DFT results

When CeSmN2 [R-3m] is calculated with r²SCAN, the net magnetisation (Sm-4f moments not included) is 0.00 μB per formula unit.
We ran r²SCAN on the samarium europium beryllium oxide Sm2EuBeO5 [P2_1/c, No. 14] and found that its net magnetisation (Sm-4f moments not included) is 7 μB per formula unit and its magnetisation without the samarium 4f contribution is 0.74 T.
When Cl2GdO2Sm [P4mm, No. 99] is calculated with r²SCAN, the net magnetisation (Sm-4f moments not included) is 0.00 μB per formula unit.
We ran r²SCAN on the lithium samarium europium oxide LiSmEu2O4 [Pnma, No. 62] and found that its net magnetisation (Sm-4f moments not included) is 14 μB per formula unit, its magnetisation without the samarium 4f contribution is 1.43 T and its percent spin polarization at the Fermi level excluding Sm 4f moments is 88.